First-principles data

r2SCAN gives B₅As₃Sb₂(100) (No. 5) (thickness t = 15.7 Å) an electron affinity of 5.0 eV.

PBEsol gives PbSr₄S₅(100) (No. 139) (thickness t = 6.3 Å) an electron affinity of 3.6 eV.

HISS predicts that GaIn₄As₅(100) (No. 82) (thickness t = 14.2 Å) has an electron affinity of 3.7 eV.

r2SCAN gives BiKTe₂(112̄0) (No. 166) (thickness t = 6.8 Å) an electron affinity of 3.6 eV.

HISS predicts that MgCa₂PAs(010) (No. 36) (thickness t = 7.9 Å) has an electron affinity of 1.9 eV.

rVV10 predicts that a sheet of HfZrPtSe6 (Cm) (1 layer) has an electron affinity of 4.8 eV.

SG4 gives K2NiF4-type Ca₂SiO₄(100) (thickness t = 3.6 Å) an electron affinity of 1.3 eV.

vdW-DF2 gives a sheet of Mo₂Se₃Te (remark: doubtful) an electron affinity of 4.4 eV.

r2SCAN gives In₂Te₃(101̄1) (No. 167) (thickness t = 6.1 Å) an electron affinity of 4.6 eV.

r2SCAN predicts that AlCuSeTe(010) (No. 9) (thickness t = 12.2 Å) has an electron affinity of 4.1 eV.

TM predicts that a sheet of ZrSnS4 (Cm) (1 layer) has an electron affinity of 6.1 eV.

sX-LDA gives the (110) surface of MgCd2Te3 (Cmc21) (4.5 Å film) an electron affinity of 3.4 eV.

HLE16 predicts that NiScLaS₃(010) (No. 11) (thickness t = 9.3 Å) has an electron affinity of 5.3 eV.

TM gives the (010) surface of ZnTiO3 (P-1) (9.7 Å film) an electron affinity of 3.8 eV.

HSE06 gives O_F (site 6 of 6) in a sheet of V₂CuF₁₂ (O doping level: 8.33%) (remark: doubtful) an electron affinity of 7.3 eV.

r²SCAN+rVV10 gives a sheet of PtHf₂S₃Se₃ (No. 8) (2L) (remark: doubtful) an electron affinity of 4.9 eV.

r2SCAN gives the (100) surface of Al3B2As5 (Imm2) (7.4 Å film) an electron affinity of 4.6 eV.

PBEsol predicts that a (11-20) film of VCrRbCl₆ (thickness ≈ 9 Å, Br substituted for the outermost Cl) has an electron affinity of 4.9 eV.

HSE06@PBE predicts that neutral V_Te (site 3 of 5) in a sheet of Bi₂Sb₂STe₅ (20-site supercell) (remark: doubtful) has an electron affinity of 4.3 eV.

HSE06 predicts that Zn₂CdO₃(100) (No. 119) (thickness t = 9.9 Å) has an electron affinity of 4.4 eV.

HSE06 gives the (010) surface of CuIn2Se3Cl (Cm) (6.1 Å film) an electron affinity of 4.3 eV.

r2SCAN gives neutral Zr_Hf (site 2 of 4) in a sheet of ZrHf₄Se₈Te₂ (30-site supercell) (remark: doubtful: the cell may not be fully relaxed) an electron affinity of 5.0 eV.

r²SCAN+rVV10 gives Pb₂SrCs₂Se₄(100) (No. 12) (thickness t = 8.3 Å) an electron affinity of 2.7 eV.

HSE06 gives AlBiTe₃(001) (No. 11) (thickness t = 21.4 Å) an electron affinity of 3.8 eV.

MS-PBEl predicts that CdNa₂STe(112̄0) (No. 156) (thickness t = 11.4 Å) has an electron affinity of 2.7 eV.

HSE06 predicts that Zn₂BeTe₃(112̄0) (No. 156) (thickness t = 6.3 Å) has an electron affinity of 3.6 eV.

HISS+SOC gives a (11-20) film of MgCN₂ (thickness ≈ 8 Å, Cd substituted for the outermost Mg) an electron affinity of 1.8 eV.

r2SCAN gives Cs₂TeCl₄I₂(101) (No. 139) (thickness t = 6.3 Å) an electron affinity of 3.6 eV.

r2SCAN gives Sn₂PbSe₂Te(112̄0) (No. 156) (thickness t = 6.5 Å) an electron affinity of 3.9 eV.

PBEsol gives a sheet of In₄Se₃S (remark: doubtful) an electron affinity of 4.4 eV.

HSE03 gives a sheet of InSbSe (No. 8) (2L) (remark: doubtful) an electron affinity of 3.6 eV.

HSE03 gives Al₂Ga₃N₂As₃(112̄0) (No. 160) (thickness t = 3.7 Å) an electron affinity of 3.2 eV.